PET-OMat-S (machine-learned potential) run on tetragonal CuKPS4 (I-4, tetragonal) finished: elastic tensor component C11 = 55.68 GPa, elastic tensor component C12 = 22.77 GPa, elastic tensor component C13 = 20.86 GPa, elastic tensor component C33 = 18.69 GPa, elastic tensor component C44 = -0.75 GPa
PET-OMAD-S (machine-learned potential) run on hexagonal ZnLaGe (P6_3/mmc, hexagonal), at the lattice parameters of CaZnGe finished: elastic tensor component C11 = 153.0 GPa, elastic tensor component C12 = 45.85 GPa, elastic tensor component C13 = 89.43 GPa, elastic tensor component C33 = 54.40 GPa, elastic tensor component C44 = 64.51 GPa
PET-OMat-S (machine-learned potential) run on cubic Au6BBi2 (Fm-3m, cubic) finished: elastic tensor component C11 = 129.0 GPa, elastic tensor component C12 = 98.29 GPa, elastic tensor component C44 = -2.25 GPa
PET-OMat-S (machine-learned potential) run on tetragonal CaLa2BaS5 (I4/mcm, tetragonal) finished: elastic tensor component C11 = 78.58 GPa, elastic tensor component C12 = 33.43 GPa, elastic tensor component C13 = 30.45 GPa, elastic tensor component C33 = 96.39 GPa, elastic tensor component C44 = -18.31 GPa
rVV10 run on rhombohedral BiSnAs2 (R3m, rhombohedral) (remark: doubtful: the cell is unstable against strain in DFT) finished: elastic tensor component C11 = 66.62 GPa, elastic tensor component C12 = 32.02 GPa, elastic tensor component C13 = 18.27 GPa, elastic tensor component C33 = 40.22 GPa, elastic tensor component C44 = -13.67 GPa
PBEsol run on Nb6GaBi (Pm-3) (remark: doubtful: the cell is unstable against strain in DFT) finished: elastic tensor component C11 = 235.6 GPa, elastic tensor component C12 = 143.1 GPa, elastic tensor component C44 = -59.38 GPa
PBEsol run on cubic CoBa2PO6 (Fm-3m, cubic) (remark: doubtful: the cell is unstable against strain in DFT) finished: elastic tensor component C11 = 28.29 GPa, elastic tensor component C12 = 219.8 GPa, elastic tensor component C44 = 124.9 GPa
PET-MAD-S 1.6 (machine-learned potential) run on trigonal Ga2Sb4N3P3 (P3m1, trigonal) (remark: doubtful: the cell is unstable against strain in DFT) finished: elastic tensor component C11 = 104.8 GPa, elastic tensor component C12 = 52.58 GPa, elastic tensor component C13 = 21.34 GPa, elastic tensor component C33 = 36.63 GPa, elastic tensor component C44 = -0.50 GPa
MACE-MPA-0 (machine-learned potential) run on rhombohedral Ni3Pt2Co3 (R-3m, rhombohedral) finished: elastic tensor component C11 = 312.5 GPa, elastic tensor component C12 = 179.7 GPa, elastic tensor component C13 = 129.5 GPa, elastic tensor component C33 = 340.5 GPa, elastic tensor component C44 = 10.69 GPa
r²SCAN run on tetragonal InTi3 (P4/mmm, tetragonal) (remark: doubtful: the cell is unstable against strain in DFT) finished: elastic tensor component C11 = 98.48 GPa, elastic tensor component C12 = 137.7 GPa, elastic tensor component C13 = 105.9 GPa, elastic tensor component C33 = 121.0 GPa, elastic tensor component C44 = 95.10 GPa
MACE-MPA-0 (machine-learned potential) run on tetragonal Li5NiTi2 (I4/mmm, tetragonal) (remark: doubtful: the cell is unstable against strain in DFT) finished: elastic tensor component C11 = 39.32 GPa, elastic tensor component C12 = 54.53 GPa, elastic tensor component C13 = 20.16 GPa, elastic tensor component C33 = 67.18 GPa, elastic tensor component C44 = 20.84 GPa
CHGNet 0.3.0 (machine-learned potential) run on tetragonal Ti2ZrSnO8 (P422, tetragonal) finished: elastic tensor component C11 = 214.5 GPa, elastic tensor component C12 = 196.9 GPa, elastic tensor component C13 = 116.7 GPa, elastic tensor component C33 = 367.7 GPa, elastic tensor component C44 = -23.15 GPa